Relaxed structures from a DFT study of these cases:
- an O vacancy with 2 N in place of 2 O beside it near the interface of amorphous La2O3 on amorphous SiO2
- an O vacancy near the interface of amorphous La2O3 on amorphous SiO2

They can include metastable forms and reference structures, such as a clean host or a free molecule. Learned potentials proposed many of the starting structures, and made any amorphous part.

A periodic cell (La36N2O121Si35), relaxed in r2SCAN:
194
Lattice="11 0 0 0 11 0 0 0 26.0342" pbc="T T T"
La 4.896 10.453 0.041
Si 1.352 3.895 0.064
O 5.692 8.098 0.254
O 0.933 8.207 0.316
La 1.307 0.861 0.445
O 7.388 10.817 0.548
O 9.952 0.416 0.807
La 8.712 2.983 0.761
O 2.724 3.352 0.817
O 0.111 3.286 0.907
La 10.322 6.461 0.91
O 3.008 10.461 1.071
La 2.804 7.052 1.372
O 6.091 3.268 1.511
O 8.776 4.99 2.177
O 5.381 10.573 2.424
La 7.236 9.001 2.465
O 0.896 6.139 2.589
O 9.529 8.374 2.599
La 6.454 5.317 2.746
O 8.585 2.027 2.822
O 1.245 0.894 2.893
O 4.102 5.741 2.883
La 10.043 0.009 3.284
La 2.705 3.833 3.317
La 6.335 1.563 3.41
O 2.756 8.32 3.384
La 3.122 10.656 3.441
O 4.012 2.14 4.013
O 6.42 7.467 3.995
La 9.613 3.922 4.216
La 0.195 7.592 4.26
O 7.892 10.275 4.387
O 6.929 3.986 4.495
O 0.97 3.66 4.862
La 4.051 7.159 4.919
O 10.059 1.645 5.027
O 0.352 9.841 4.988
O 3.602 4.912 5.52
O 9.909 5.845 5.588
O 6.228 1.351 5.793
La 1.175 1.495 5.791
O 2.997 10.759 5.997
O 1.841 7.384 6.099
La 7.468 8.507 6.061
La 5.351 3.55 6.204
La 8.444 0.996 6.47
La 1.512 5.109 6.797
O 5.325 8.229 6.759
La 1.469 9.408 7.134
La 4.936 10.785 7.362
O 8.722 3.091 7.534
O 10.699 0.178 7.728
O 1.498 2.76 7.712
O 7.342 10.315 7.69
La 8.827 5.646 7.785
O 8.962 7.976 7.794
O 6.315 4.972 7.962
O 5.029 2.068 8.251
O 10.926 5.237 8.587
O 3.297 9.66 8.701
N 2.967 5.344 8.845
La 4.78 6.725 8.95
La 10.57 2.808 9.177
La 9.36 9.859 9.169
La 7.03 2.991 9.262
La 3.164 2.957 9.389
O 8.861 1.34 10.019
O 8.607 4.484 10.11
La 1.281 6.018 10.405
O 0.273 8.874 10.49
O 1.114 3.671 10.742
O 2.482 1.204 10.925
La 2.533 9.838 10.89
N 6.177 6.721 11.076
O 3.231 7.445 11.083
O 8.511 9.803 11.421
O 6.505 2.401 11.556
O 4.123 3.771 11.576
La 6.444 8.799 11.885
La 8.016 5.393 12.081
La 8.512 1.154 12.227
O 4.761 10.513 12.288
Si 5.377 3.164 12.428
La 1.967 2.621 12.591
O 10.6 6.317 12.634
La 4.302 6.142 12.682
La 10.273 8.78 12.677
O 0.005 1.409 12.998
O 1.918 5.137 13.092
O 1.507 9.639 13.144
O 8.82 3.347 13.24
O 6.003 4.44 13.189
O 4.637 2.034 13.392
O 8.161 7.691 13.411
Si 4.729 0.411 13.613
Si 0.552 5.662 13.775
O 5.685 7.742 13.997
O 9.502 10.672 14.062
O 3.361 0.143 14.446
O 6.121 0.166 14.477
Si 10.61 0.773 14.45
Si 2.056 10.174 14.549
O 10.776 4.484 14.605
Si 9.471 3.488 14.697
Si 7.145 7.752 14.687
O 0.941 6.841 14.888
O 0.899 0.116 15.233
O 9.986 2.052 15.287
O 3.521 6.325 15.388
O 2.521 8.882 15.422
O 7.387 9.111 15.55
O 8.325 4.073 15.71
O 7.481 6.548 15.71
Si 2.228 7.331 15.733
Si 6.701 10.523 15.871
O 5.671 4.742 16.164
Si 7.268 5.104 16.371
O 7.776 0.486 16.611
Si 4.253 5.398 16.563
O 3.139 4.277 16.936
O 5.441 10.321 16.871
O 2.082 7.261 17.35
O 0.968 2.903 17.715
O 4.499 6.398 17.817
Si 8.271 1.17 17.987
O 7.601 5.162 17.97
O 9.881 1.349 18.084
O 7.55 2.604 18.189
Si 2.386 3.535 18.162
Si 3.347 7.41 18.371
O 3.905 8.906 18.442
Si 5.172 9.89 18.4
O 3.392 2.365 18.634
Si 10.75 2.555 18.734
O 9.758 3.831 18.917
Si 8.137 3.946 18.893
O 6.502 9.155 19.018
O 4.817 0.214 19.263
O 7.847 0.329 19.288
O 1.981 4.556 19.364
Si 3.753 1.297 19.788
O 2.912 6.947 19.832
Si 7.587 9.909 19.971
O 0.371 2.17 20.19
O 9.03 9.203 20.219
O 2.421 0.521 20.275
O 7.609 4.071 20.415
Si 2.533 5.541 20.519
O 4.397 2.155 21.008
Si 1.088 1.006 21.073
O 3.866 4.819 21.073
O 0.322 8.21 21.188
O 0.022 10.807 21.153
Si 10.242 9.408 21.303
O 6.819 10.14 21.37
O 1.503 5.941 21.715
Si 4.393 3.526 21.864
Si 7.448 3.811 21.994
Si 1.336 7.49 22.234
O 2.856 8.11 22.227
O 5.872 3.841 22.392
O 1.609 1.552 22.508
O 8.023 2.358 22.462
O 9.539 9.406 22.747
O 8.145 4.995 22.82
Si 6.301 10.093 22.868
O 4.747 9.698 23.076
O 3.473 3.342 23.186
Si 3.866 8.377 23.442
O 6.381 0.552 23.561
O 0.821 7.766 23.739
O 7.161 9.027 23.724
Si 2.434 2.19 23.758
O 4.902 7.198 23.804
Si 7.568 1.645 23.861
Si 8.743 8.699 23.934
O 8.986 7.125 24.005
Si 8.31 5.669 24.28
O 8.807 0.838 24.545
O 1.34 2.98 24.68
O 0.946 10.343 24.713
O 3.356 1.323 24.765
O 3.035 8.68 24.815
O 7.002 2.706 24.904
Si 1.326 8.83 24.927
O 6.864 5.952 25.001
O 9.223 4.897 25.314
Si 5.515 6.828 25.291
O 9.173 9.297 25.371
La 4.861 3.492 25.68
O 1.356 5.473 25.925
Si 8.829 10.825 25.863
O 4.529 5.771 26.003

A periodic cell (La36N2O121Si35), relaxed in r2SCAN:
194
Lattice="11 0 0 0 11 0 0 0 26.0342" pbc="T T T"
La 4.88 10.446 0.027
Si 1.337 3.885 0.085
O 5.713 8.085 0.251
O 0.919 8.19 0.312
La 1.301 0.84 0.452
O 7.381 10.83 0.548
O 9.943 0.427 0.805
La 8.678 2.98 0.758
O 2.714 3.354 0.839
O 0.092 3.287 0.932
La 10.297 6.448 0.886
O 2.99 10.42 1.052
La 2.775 7.04 1.378
O 6.099 3.28 1.536
O 8.744 5.005 2.158
La 7.228 8.992 2.44
O 5.369 10.581 2.399
O 0.853 6.1 2.589
O 9.505 8.367 2.59
O 8.588 2.035 2.83
La 6.457 5.305 2.833
O 1.254 0.894 2.907
O 4.091 5.755 2.925
La 10.026 0.047 3.292
La 2.719 3.849 3.312
La 6.338 1.531 3.434
O 2.654 8.312 3.375
La 3.132 10.641 3.433
O 4.049 2.217 4.038
O 6.395 7.496 4.023
La 9.693 3.921 4.145
La 0.18 7.606 4.231
O 7.848 10.343 4.321
O 6.992 3.964 4.556
O 1.026 3.659 4.882
O 10.092 1.697 5.038
La 3.99 7.214 4.951
O 0.224 9.863 5.034
O 3.603 4.99 5.645
O 10.027 5.786 5.58
O 6.131 1.302 5.825
La 1.207 1.518 5.82
O 2.997 10.669 5.858
O 1.795 7.41 6.104
La 7.37 8.602 6.062
La 5.326 3.511 6.208
La 8.396 1.034 6.437
La 1.452 5.154 6.779
O 5.215 8.335 6.773
La 1.332 9.483 7.101
La 4.806 10.796 7.476
O 8.642 3.058 7.587
O 1.537 2.829 7.712
La 8.749 5.583 7.692
O 7.339 10.355 7.683
O 10.541 0.314 7.758
O 8.813 7.926 7.767
O 6.323 4.974 7.914
O 4.977 2.173 8.306
O 10.84 5.124 8.519
O 2.729 10.525 8.574
La 4.906 6.767 8.929
La 10.528 2.667 9.104
La 9.261 9.833 9.144
N 2.861 5.607 9.218
La 6.986 3.022 9.335
La 3.119 3.083 9.47
O 4.685 8.935 10.01
O 8.779 1.36 10.06
O 8.541 4.589 10.117
La 0.882 5.965 10.375
O 0.16 8.648 10.441
O 0.966 3.611 10.752
La 2.753 10.108 10.799
O 2.589 1.345 11.05
N 5.976 6.509 11.16
O 8.45 9.784 11.357
O 6.438 2.383 11.635
O 4.07 3.738 11.716
La 6.271 8.806 11.692
La 7.955 5.373 12.132
La 8.419 1.09 12.248
O 4.776 10.578 12.387
Si 5.323 3.107 12.545
La 10.238 8.77 12.601
La 1.848 2.693 12.657
La 4.356 5.993 12.732
O 10.513 6.303 12.708
O 10.989 1.28 12.947
O 1.886 5.241 13
O 1.625 9.526 13.036
O 8.814 3.296 13.223
O 5.957 4.385 13.316
O 8.122 7.67 13.334
O 4.585 2.036 13.553
Si 4.711 0.414 13.74
Si 0.529 5.648 13.783
O 5.629 7.713 13.94
O 9.422 10.615 14.034
Si 10.579 0.669 14.404
O 3.344 0.067 14.54
O 10.865 4.338 14.518
Si 2.067 10.056 14.487
O 6.122 0.205 14.57
Si 7.104 7.734 14.6
Si 9.5 3.416 14.664
O 0.916 6.724 14.975
O 0.846 10.937 15.149
O 10.003 1.972 15.248
O 3.528 6.225 15.411
O 2.517 8.767 15.375
O 7.346 9.06 15.517
O 7.448 6.499 15.608
O 8.397 4.063 15.687
Si 2.235 7.236 15.755
Si 6.717 10.48 15.906
O 5.708 4.674 16.196
Si 7.305 5.079 16.334
Si 4.288 5.325 16.592
O 7.826 0.4 16.654
O 5.465 10.29 16.918
O 3.181 4.2 16.972
O 2.111 7.207 17.373
O 0.996 2.838 17.729
O 4.528 6.341 17.834
O 7.666 5.15 17.93
Si 8.293 1.135 18.01
O 9.903 1.303 18.116
O 7.588 2.584 18.165
Si 2.404 3.48 18.193
Si 3.378 7.356 18.389
Si 5.189 9.847 18.437
O 3.933 8.851 18.466
O 3.403 2.321 18.699
Si 10.774 2.514 18.752
O 9.792 3.8 18.916
Si 8.172 3.93 18.868
O 6.527 9.124 19.048
O 4.819 0.158 19.315
O 7.841 0.33 19.327
O 1.967 4.523 19.365
Si 3.76 1.241 19.842
O 2.938 6.898 19.849
Si 7.601 9.898 19.994
O 0.392 2.142 20.214
O 9.049 9.199 20.227
O 2.422 0.468 20.322
O 7.633 4.06 20.389
Si 2.524 5.498 20.527
Si 1.096 0.982 21.11
O 4.401 2.092 21.069
O 3.84 4.752 21.081
O 0.331 8.195 21.19
O 0.019 10.795 21.211
Si 10.248 9.389 21.325
O 6.834 10.116 21.393
O 1.495 5.916 21.719
Si 4.398 3.485 21.887
Si 7.457 3.809 21.97
Si 1.338 7.467 22.235
O 2.858 8.085 22.229
O 5.883 3.839 22.367
O 1.624 1.549 22.534
O 8.024 2.358 22.459
O 8.143 5.001 22.802
O 9.529 9.357 22.76
Si 6.295 10.085 22.881
O 4.74 9.687 23.081
O 3.501 3.322 23.23
Si 3.864 8.36 23.444
O 6.37 0.552 23.557
O 0.817 7.745 23.739
Si 2.444 2.178 23.789
O 4.905 7.186 23.807
O 7.149 9.027 23.753
Si 7.557 1.645 23.854
Si 8.727 8.686 23.96
O 8.955 7.11 24.065
Si 8.286 5.641 24.28
O 8.796 0.838 24.54
O 1.34 2.963 24.705
O 0.941 10.327 24.711
O 3.354 1.304 24.8
O 3.029 8.659 24.815
O 6.983 2.702 24.899
Si 1.32 8.813 24.925
O 6.83 5.894 24.997
O 9.207 4.86 25.299
Si 5.508 6.814 25.298
O 9.167 9.301 25.386
La 4.864 3.504 25.713
O 1.338 5.462 25.927
Si 8.82 10.832 25.864
O 4.5 5.78 26.014

A periodic cell (La36N2O121Si35, charge +1, net moment 1 μB), relaxed in r2SCAN:
194
Lattice="11 0 0 0 11 0 0 0 26.0342" pbc="T T T"
La 4.87 10.487 0.084
O 4.672 5.818 0.293
O 5.817 8.158 0.298
La 1.302 0.87 0.38
O 0.921 8.162 0.381
O 7.374 10.878 0.582
O 2.704 3.408 0.677
O 9.934 0.47 0.814
La 8.673 3.01 0.773
O 0.102 3.308 0.881
La 10.233 6.461 0.877
O 2.969 10.477 1.1
O 5.892 3.217 1.546
La 2.713 6.946 1.46
O 8.647 5.004 2.163
La 7.242 9.045 2.451
O 5.333 10.625 2.475
O 0.786 6.082 2.569
O 9.526 8.38 2.621
La 6.225 5.344 2.746
O 1.339 1.154 2.85
O 8.517 2.075 2.863
La 2.432 3.661 3.101
La 10.074 0.174 3.268
O 3.898 5.555 3.316
O 2.618 8.268 3.338
La 6.332 1.581 3.46
La 3.029 10.568 3.473
O 6.324 7.532 3.93
La 0.227 7.676 4.166
La 9.447 4.058 4.259
O 8.007 10.358 4.357
O 6.785 4.036 4.484
O 3.583 2.33 4.572
O 0.925 3.852 4.848
O 0.635 10.085 4.84
O 10.149 1.781 4.975
La 4.035 7.396 5.134
O 9.847 5.975 5.561
La 1.283 1.671 5.7
O 6.305 1.471 5.761
O 3.479 9.929 5.837
La 7.671 8.497 5.977
O 1.703 7.472 6.094
La 5.197 3.56 6.218
La 8.498 1.085 6.43
La 1.44 5.214 6.699
O 3.792 5.516 6.755
O 5.604 8.135 6.839
La 1.482 9.597 7.012
O 8.887 3.199 7.479
O 10.726 0.301 7.634
O 1.633 2.896 7.62
O 7.552 10.303 7.553
La 5.084 10.51 7.585
O 9.054 7.984 7.789
La 8.883 5.674 7.851
O 6.502 4.936 7.971
O 5.125 2.092 8.255
O 0.11 5.291 8.588
O 2.866 10.811 8.568
La 5.026 6.722 8.791
La 10.627 2.794 9.09
La 9.446 9.876 9.113
La 7.08 3.015 9.231
La 3.1 2.176 9.369
O 5.035 9.119 9.619
O 8.92 1.361 9.92
O 8.745 4.534 10.127
O 0.301 8.666 10.476
O 1.241 3.541 10.648
La 1.044 5.982 10.62
N 3.165 6.906 10.607
La 2.753 9.689 10.76
N 6.076 6.515 10.998
O 2.492 0.954 11.172
O 8.532 9.798 11.304
O 4.113 3.549 11.36
O 6.512 2.256 11.469
La 6.356 8.816 11.562
La 8.538 1.123 12.147
La 7.967 5.348 12.107
Si 5.339 3.011 12.287
O 4.736 10.376 12.364
La 1.976 2.577 12.627
La 4.31 5.979 12.62
La 10.258 8.769 12.626
O 10.585 6.263 12.66
O 10.984 1.404 12.969
O 1.582 9.534 13.03
O 5.933 4.296 13.068
O 1.866 5.088 13.08
O 8.801 3.321 13.207
O 4.593 1.946 13.306
O 8.151 7.624 13.283
Si 4.69 0.341 13.637
Si 0.522 5.608 13.826
O 5.648 7.655 13.805
O 9.448 10.653 13.963
Si 10.569 0.726 14.397
O 3.302 0.126 14.453
O 6.062 0.192 14.534
Si 7.091 7.705 14.524
Si 2.04 10.098 14.461
O 10.746 4.417 14.621
Si 9.431 3.429 14.681
O 0.916 6.775 14.922
O 0.833 10.992 15.133
O 9.939 1.986 15.257
O 3.503 6.284 15.381
O 2.5 8.83 15.371
O 7.322 9.056 15.407
O 7.414 6.489 15.568
O 8.277 4.022 15.67
Si 2.219 7.293 15.731
Si 6.671 10.452 15.857
O 5.631 4.702 16.139
Si 7.229 5.078 16.314
O 7.764 0.37 16.638
Si 4.222 5.36 16.564
O 3.102 4.245 16.932
O 5.437 10.2 16.876
O 2.073 7.249 17.346
O 0.946 2.857 17.702
O 4.469 6.35 17.827
O 7.58 5.124 17.914
Si 8.248 1.108 17.991
O 9.858 1.301 18.063
O 7.526 2.55 18.172
Si 2.355 3.5 18.16
Si 3.325 7.373 18.385
Si 5.168 9.835 18.419
O 3.898 8.86 18.493
O 3.375 2.344 18.636
Si 10.721 2.51 18.712
O 9.73 3.789 18.885
Si 8.108 3.909 18.852
O 6.497 9.118 19.059
O 4.812 0.187 19.242
O 7.851 0.293 19.323
O 1.935 4.515 19.365
Si 3.742 1.261 19.772
O 2.858 6.913 19.839
Si 7.576 9.879 20.011
O 0.341 2.123 20.17
O 2.407 0.482 20.253
O 9.01 9.16 20.287
O 7.592 4.053 20.386
Si 2.493 5.5 20.517
Si 1.072 0.967 21.045
O 4.38 2.113 21.007
O 3.841 4.782 21.046
O 0.331 8.175 21.248
O 0.013 10.766 21.168
Si 10.241 9.368 21.347
O 6.789 10.122 21.403
O 1.488 5.89 21.742
Si 4.377 3.497 21.837
Si 7.427 3.812 21.967
Si 1.338 7.433 22.284
O 2.874 8.02 22.308
O 5.851 3.828 22.378
O 1.603 1.524 22.477
O 7.998 2.366 22.473
O 8.102 5.013 22.805
O 9.562 9.37 22.807
Si 6.287 10.063 22.904
O 3.462 3.33 23.174
O 4.75 9.625 23.163
Si 3.858 8.314 23.536
O 6.361 0.533 23.588
Si 2.407 2.183 23.718
O 7.164 9.001 23.748
O 0.822 7.709 23.795
Si 7.546 1.639 23.862
O 4.85 7.115 23.974
Si 8.739 8.689 23.987
O 8.969 7.11 24.113
Si 8.286 5.639 24.282
O 8.791 0.837 24.544
O 1.274 2.977 24.603
O 3.301 1.319 24.755
O 0.908 10.282 24.759
O 6.984 2.694 24.924
O 3.019 8.656 24.896
O 6.846 5.889 25.042
Si 1.314 8.776 24.983
O 9.212 4.838 25.286
Si 5.568 6.839 25.431
O 9.14 9.31 25.428
La 4.867 3.538 25.614
O 1.293 5.495 25.864
Si 8.807 10.854 25.881
Si 1.292 3.914 25.992

A periodic cell (La36N2O121Si35, charge +1, net moment 1 μB), relaxed in r2SCAN:
194
Lattice="11 0 0 0 11 0 0 0 26.0342" pbc="T T T"
La 4.884 10.49 0.032
O 4.652 5.816 0.238
O 5.817 8.151 0.278
La 1.306 0.86 0.374
O 0.933 8.176 0.361
O 2.727 3.394 0.649
O 7.391 10.857 0.553
O 9.95 0.448 0.805
La 8.673 2.984 0.753
O 0.123 3.279 0.893
La 10.24 6.477 0.855
O 2.987 10.481 1.049
La 2.715 6.949 1.442
O 5.982 3.244 1.511
O 8.683 5.006 2.13
La 7.234 9.031 2.421
O 5.347 10.625 2.433
O 0.777 6.1 2.553
O 9.495 8.37 2.586
La 6.325 5.318 2.752
O 1.372 1.105 2.898
O 8.556 2.075 2.854
La 2.577 3.631 3.063
O 3.959 5.595 3.199
La 10.049 0.151 3.279
O 2.62 8.275 3.36
La 3.09 10.588 3.422
La 6.301 1.577 3.468
O 6.334 7.521 3.96
La 9.603 3.998 4.147
O 3.978 2.342 4.22
La 0.193 7.669 4.176
O 7.919 10.391 4.325
O 6.937 4.036 4.511
O 1.078 3.763 4.811
O 0.377 9.981 4.883
O 10.169 1.772 5.019
La 3.992 7.241 5.047
O 10.053 5.824 5.578
La 1.331 1.607 5.714
O 6.208 1.391 5.844
O 3.076 10.686 5.856
La 7.426 8.624 5.998
O 1.74 7.483 6.103
La 5.309 3.591 6.205
La 8.456 1.068 6.422
O 3.771 5.366 6.476
La 1.388 5.198 6.657
O 5.281 8.401 6.749
La 1.34 9.587 7.045
La 4.882 10.779 7.518
O 8.754 3.109 7.563
O 7.399 10.37 7.628
O 1.617 2.875 7.653
O 8.825 7.953 7.721
O 10.571 0.277 7.756
La 8.838 5.628 7.755
O 6.463 5.004 7.96
O 5.015 2.233 8.331
O 0.002 5.182 8.515
O 2.753 10.501 8.588
La 5.061 6.843 8.856
La 10.589 2.647 9.063
La 9.257 9.813 9.143
La 7.066 3.073 9.311
La 3.15 3.034 9.464
O 4.925 9.11 9.841
O 8.818 1.392 10.024
N 3.073 5.959 10.038
O 8.705 4.627 10.133
O 10.977 8.425 10.487
La 0.708 5.948 10.561
O 1.016 3.562 10.728
La 2.923 10.112 10.785
O 2.684 1.344 10.989
N 6.042 6.561 11.046
O 8.478 9.84 11.372
O 6.497 2.503 11.61
O 4.075 3.76 11.647
La 6.349 8.841 11.678
La 7.945 5.382 12.145
La 8.458 1.151 12.229
O 4.852 10.621 12.362
Si 5.34 3.182 12.505
La 4.273 6.065 12.546
La 1.895 2.671 12.661
La 10.21 8.768 12.652
O 10.474 6.258 12.754
O 10.997 1.345 12.96
O 1.631 9.579 12.952
O 1.814 5.153 13.062
O 8.827 3.338 13.247
O 5.906 4.49 13.265
O 8.102 7.661 13.33
O 4.621 2.085 13.496
Si 4.734 0.466 13.712
Si 0.49 5.631 13.86
O 5.598 7.714 13.853
O 9.41 10.665 14.008
O 3.312 0.15 14.431
Si 10.57 0.705 14.404
Si 2.066 10.097 14.412
O 6.096 0.25 14.599
Si 7.045 7.72 14.575
Si 9.459 3.434 14.718
O 10.793 4.399 14.67
O 0.906 6.801 14.943
O 0.838 10.939 15.109
O 9.979 1.982 15.266
O 2.552 8.813 15.285
O 3.503 6.263 15.376
O 7.291 9.06 15.469
O 7.375 6.487 15.589
O 8.303 4.031 15.705
Si 2.24 7.299 15.715
Si 6.677 10.473 15.912
O 5.638 4.668 16.193
Si 7.229 5.072 16.338
Si 4.227 5.351 16.567
O 7.787 0.362 16.692
O 3.099 4.247 16.943
O 5.416 10.252 16.903
O 2.092 7.304 17.329
O 0.953 2.856 17.718
O 4.47 6.361 17.817
O 7.595 5.138 17.933
Si 8.264 1.119 18.034
O 9.872 1.31 18.091
O 7.539 2.56 18.19
Si 2.369 3.488 18.169
Si 3.335 7.387 18.38
Si 5.179 9.851 18.443
O 3.918 8.866 18.523
O 3.392 2.326 18.625
Si 10.733 2.521 18.737
O 9.74 3.8 18.91
Si 8.118 3.921 18.869
O 6.529 9.134 19.033
O 4.833 0.187 19.293
O 7.868 0.317 19.372
O 1.96 4.49 19.388
Si 3.749 1.264 19.785
O 2.847 6.908 19.821
Si 7.601 9.875 20.007
O 0.349 2.133 20.194
O 2.411 0.484 20.255
O 9.037 9.155 20.26
O 7.584 4.061 20.395
Si 2.51 5.501 20.52
O 4.369 2.135 21.014
Si 1.081 0.967 21.055
O 3.871 4.811 21.057
O 0.349 8.173 21.229
O 0.022 10.765 21.171
Si 10.257 9.361 21.332
O 6.807 10.071 21.399
O 1.5 5.887 21.741
Si 4.38 3.514 21.848
Si 7.431 3.804 21.973
Si 1.351 7.433 22.27
O 2.888 8.02 22.287
O 5.858 3.817 22.399
O 1.616 1.519 22.483
O 8.011 2.355 22.457
O 8.112 5.003 22.805
O 9.563 9.347 22.784
Si 6.306 10.04 22.898
O 3.453 3.352 23.176
O 4.764 9.624 23.155
Si 3.873 8.307 23.515
O 6.387 0.513 23.569
Si 2.416 2.187 23.721
Si 7.569 1.62 23.845
O 0.833 7.715 23.778
O 7.176 8.98 23.753
O 4.876 7.114 23.937
Si 8.755 8.67 23.975
O 8.986 7.093 24.11
Si 8.298 5.625 24.282
O 8.816 0.824 24.529
O 1.271 2.961 24.607
O 3.325 1.322 24.742
O 0.933 10.29 24.732
O 6.999 2.672 24.903
O 3.034 8.645 24.875
O 6.857 5.881 25.04
Si 1.331 8.783 24.962
O 9.224 4.819 25.28
Si 5.572 6.834 25.406
O 9.171 9.296 25.409
La 4.899 3.548 25.597
O 1.296 5.482 25.865
Si 8.829 10.836 25.864
Si 1.299 3.901 25.996

A periodic cell (La36N2O121Si35, charge +1, net moment 1 μB), relaxed in r2SCAN:
194
Lattice="11 0 0 0 11 0 0 0 26.0342" pbc="T T T"
Si 1.213 3.953 0.104
La 4.926 10.538 0.05
O 4.622 5.888 0.284
O 5.871 8.187 0.28
La 1.321 0.868 0.401
O 0.859 8.236 0.364
O 7.382 10.947 0.572
La 8.586 3.048 0.744
O 9.937 0.507 0.783
O 2.66 3.51 0.778
La 10.116 6.602 0.8
O 0.022 3.347 1.032
O 3.037 10.492 1.04
O 5.729 3.238 1.469
La 2.597 6.915 1.473
O 8.585 5.115 2.064
La 7.233 9.127 2.453
O 5.37 10.64 2.46
O 0.501 6.106 2.582
La 6.24 5.48 2.667
O 9.519 8.605 2.699
O 1.336 0.959 2.8
O 8.575 2.223 2.871
La 3.291 3.568 3.134
La 10.102 0.193 3.244
O 3.876 5.832 3.158
O 2.45 8.268 3.359
La 3.123 10.528 3.418
La 6.388 1.628 3.547
La 10.29 4.096 3.697
O 6.371 7.566 3.953
O 5.678 3.963 4.176
La 0.214 7.741 4.223
O 7.927 10.539 4.332
O 3.768 1.763 4.493
O 1.565 3.787 4.654
O 10.414 1.961 4.897
O 0.488 10.116 4.995
La 4.016 7.433 5.154
O 10.241 5.638 5.466
La 1.538 1.609 5.587
O 6.676 1.899 5.808
O 3.465 9.865 5.887
La 7.655 8.619 5.97
O 1.708 7.468 6.128
La 8.74 1.151 6.337
La 5.178 3.565 6.401
La 1.493 5.168 6.631
O 3.846 5.591 6.768
O 5.635 8.145 6.875
La 1.465 9.574 7.071
O 1.842 2.846 7.547
O 7.609 10.386 7.521
O 9.029 3.111 7.628
O 9.127 7.943 7.612
La 8.993 5.562 7.748
La 5.08 10.442 7.691
O 10.751 0.342 7.779
O 6.564 4.853 7.905
O 5.183 1.952 8.332
O 0.167 5.2 8.55
O 2.881 10.764 8.63
La 5.066 6.712 8.808
La 10.784 2.615 9.052
La 9.42 9.857 9.11
La 7.208 2.918 9.22
La 3.17 2.133 9.419
O 5.071 9.091 9.63
O 9.01 1.341 10.013
O 8.696 4.621 10.094
O 0.294 8.696 10.463
La 1.041 5.899 10.598
N 3.157 6.881 10.605
O 1.285 3.518 10.658
La 2.704 9.655 10.793
N 6.046 6.525 11.025
O 2.466 0.929 11.197
O 8.52 9.771 11.303
O 4.122 3.534 11.371
O 6.537 2.256 11.471
La 6.347 8.808 11.614
La 7.965 5.348 12.085
La 8.552 1.111 12.197
Si 5.36 3.004 12.288
O 4.702 10.36 12.371
La 4.301 5.962 12.627
O 10.565 6.241 12.639
La 10.246 8.749 12.624
La 1.987 2.558 12.655
O 10.993 1.406 13.014
O 5.937 4.291 13.075
O 1.838 5.061 13.091
O 1.544 9.546 13.053
O 8.795 3.323 13.217
O 4.61 1.935 13.303
O 8.131 7.64 13.308
Si 4.674 0.331 13.638
Si 0.494 5.6 13.82
O 5.625 7.654 13.83
O 9.464 10.633 13.989
Si 10.568 0.722 14.434
O 3.28 0.143 14.453
O 6.045 0.161 14.532
Si 7.068 7.702 14.549
Si 2.023 10.106 14.479
Si 9.408 3.431 14.697
O 10.71 4.438 14.65
O 0.89 6.798 14.886
O 0.831 10.995 15.181
O 9.916 1.986 15.275
O 3.464 6.27 15.376
O 2.507 8.829 15.364
O 7.281 9.041 15.459
O 7.394 6.474 15.573
O 8.239 4.004 15.686
Si 2.191 7.295 15.712
Si 6.647 10.454 15.876
O 5.589 4.7 16.14
Si 7.19 5.067 16.316
O 7.752 0.387 16.62
Si 4.182 5.359 16.568
O 5.416 10.262 16.912
O 3.066 4.242 16.95
O 2.026 7.253 17.326
O 0.873 2.904 17.72
O 4.422 6.363 17.822
O 7.521 5.13 17.918
Si 8.206 1.125 17.983
O 9.812 1.329 18.087
O 7.468 2.557 18.171
Si 2.298 3.514 18.175
Si 3.276 7.393 18.364
Si 5.112 9.864 18.44
O 3.843 8.882 18.459
O 3.286 2.332 18.655
Si 10.659 2.546 18.74
O 9.649 3.807 18.932
Si 8.029 3.917 18.865
O 6.427 9.126 19.09
O 4.731 0.193 19.292
O 7.791 0.297 19.299
O 1.896 4.538 19.377
Si 3.667 1.278 19.815
O 2.8 6.952 19.821
Si 7.528 9.893 20.009
O 0.288 2.167 20.194
O 2.341 0.514 20.343
O 8.966 9.181 20.284
O 7.465 4.064 20.383
Si 2.45 5.543 20.511
O 4.305 2.163 21.028
O 3.815 4.847 21.034
Si 0.994 1.02 21.101
O 0.303 8.228 21.238
O 10.931 10.82 21.199
Si 10.193 9.4 21.348
O 6.764 10.168 21.408
O 1.44 5.927 21.732
Si 4.29 3.552 21.848
Si 7.333 3.831 21.968
Si 1.299 7.471 22.274
O 2.843 8.038 22.299
O 5.763 3.845 22.427
O 1.477 1.606 22.539
O 7.922 2.386 22.452
O 8.03 5.036 22.783
O 9.511 9.372 22.804
Si 6.241 10.091 22.897
O 4.703 9.658 23.146
O 3.318 3.436 23.151
Si 3.826 8.337 23.527
O 6.312 0.552 23.6
O 7.113 9.031 23.749
Si 7.502 1.659 23.849
Si 2.305 2.28 23.759
O 0.78 7.743 23.785
O 4.844 7.158 23.959
Si 8.684 8.709 23.985
O 8.898 7.127 24.125
Si 8.231 5.642 24.267
O 8.762 0.862 24.511
O 1.202 3.025 24.727
O 0.913 10.329 24.726
O 3.272 1.441 24.754
O 6.936 2.714 24.907
O 2.986 8.656 24.886
O 6.792 5.872 25.039
Si 1.289 8.818 24.964
O 9.182 4.845 25.249
Si 5.546 6.879 25.424
O 9.107 9.334 25.422
La 4.806 3.605 25.533
O 1.162 5.529 25.936
Si 8.808 10.896 25.859
